Simulation summary

## a-AlLaBaOxNy (Al:La:Ba = 71:15:14, O:N = 68:32)
r2SCAN with HSE06's shift results
remark: a learned potential made the glass
theoretical Tauc gap: 4.02 eV
refractive index at 633 nm: 1.921

## a-Sb–Se (50 at.% Sb and 50 at.% Se)
r²SCAN results
remark: a learned potential made the glass
static dielectric constant: 27.4

## a-In0.5Ga0.31W0.19O1.785
r²SCAN results
remark: a learned potential made the glass
static dielectric constant: 13.5

## a-B0.6Li0.25Si0.15O1.325
r2SCAN+rVV10 results
remark: a learned potential made the glass
density: 2.119 g/cm³
Young's modulus: 50.0 GPa
mean coordination of the cations: 3.50
mean bond length: 1.603 Å
formation energy: -2.60 eV/atom

## a-Zn0.65Sn0.15In0.13Ga0.07O1.25
r2SCAN with HSE06's shift results
remark: a learned potential made the glass
refractive index at 633 nm: 2.078

## a-La0.51Nb0.49O1.99
r²SCAN results
remark: a learned potential made the glass
static dielectric constant: 24.1

## a-HfYOxNy (Hf:Y = 86:14, O:N = 50:50)
r2SCAN with HSE06's shift results
remark: a learned potential made the glass
theoretical Tauc gap: 3.21 eV
refractive index at 633 nm: 2.448

## a-Ge0.19Si0.14Sb0.24S0.43
a learned potential results
density: 3.485 g/cm³
number density: 34.55 atoms/nm³
mean coordination: 2.967

## a-Si0.71P0.29O2.145
r2SCAN+rVV10 results
remark: a learned potential made the glass
density: 2.339 g/cm³
Young's modulus: 63.8 GPa
mean coordination of the cations: 4.04
mean bond length: 1.601 Å
formation energy: -2.73 eV/atom

## a-Ge0.4Te0.198Se0.402
HSE06 results
remark: a learned potential made the glass
theoretical gap without tail states: 1.65 eV

## a-Zr0.52Hf0.28Ti0.2O2
r²SCAN results
remark: a learned potential made the glass
static dielectric constant: 22.6

## a-In0.51Ga0.27Si0.22O1.61
r2SCAN with HSE06's shift results
remark: a learned potential made the glass
refractive index at 633 nm: 1.897